Simulation summary

With r2SCAN meta-GGA, we obtain for rhombohedral HgAg6F8 [R-3] a field gradient Vzz (Ag) of -9.15 ×10²¹ V/m² and a field gradient's asymmetry (Ag) of 0.59.

With r2SCAN meta-GGA, we obtain for tetragonal Au5La4Ca [P4/mmm] a mean Bader basin volume (Ca) of 14.6 Å³, a mean Bader basin volume (La) of 22.5 Å³ and a mean Bader basin volume (Au) of 31.7 Å³.

Calculations on cubic GaTaMn2 [Fm-3m] with r2SCAN meta-GGA yield a nearest neighbours (Mn–Ga) of 2.66 Å and a nearest neighbours (Mn–Ta) of 2.66 Å.

Calculations on monoclinic Tl2Rb2S3 [C2/m] with r²SCAN + spin-orbit coupling yield a valence spin splitting of 0.00 meV, a valence spin splitting coefficient α of 0.00 eV Å, a conduction spin splitting of 0.00 meV and a conduction spin splitting coefficient α of 0.00 eV Å.

With r2SCAN meta-GGA, we obtain for tetragonal Cu8CaP4 [I4/m] (remark: elastically unstable) an elastic constant (C11) of 120 GPa, an elastic constant (C12) of 119 GPa, an elastic constant (C13) of 61.7 GPa, an elastic constant (C33) of 159 GPa, an elastic constant (C44) of 31.8 GPa and an elastic constant (C66) of 9.5 GPa.

With r2SCAN meta-GGA, we obtain for β-NbH an elastic constant (C44) of 88.8 GPa, an elastic constant (C55) of 59.5 GPa and an elastic constant (C66) of 64.8 GPa.

With r2SCAN meta-GGA, we obtain for tetragonal PdFeOTe [P4/nmm] a states at Fermi level with spin-orbit coupling of 0.47 per eV per atom.

With r2SCAN meta-GGA, we obtain for tetragonal W4ThNa4O16 [I4_1/a] a computed band gap of 5.11 eV.

Calculations on monoclinic CoNa4TeO6 [P2/c] with r²SCAN+U shifted to the HSE06 gap yield a refractive index at long wavelengths of 1.77, an electronic permittivity of 3.13, a refractive index at 589 nm of 1.80, a birefringence at long wavelengths of 0.050, a birefringence at 589 nm of 0.057 and a Abbe number of 33.

Calculations on tetragonal Ir2YGeSi [P4/nmm] with r2SCAN meta-GGA yield a mean Bader basin volume (Y) of 14.5 Å³, a mean Bader basin volume (Ir) of 23.2 Å³, a mean Bader basin volume (Ge) of 14.4 Å³ and a mean Bader basin volume (Si) of 10.1 Å³.

Calculations on La5ZnSn3 [P63/mcm] with r2SCAN meta-GGA yield a magnetisation of 0.10 T and a spin polarisation at Fermi level of 51 %.

Calculations on monoclinic Bi2PtPd6 [C2/m] with r2SCAN meta-GGA yield a states at Fermi level with spin-orbit coupling of 0.60 per eV per atom.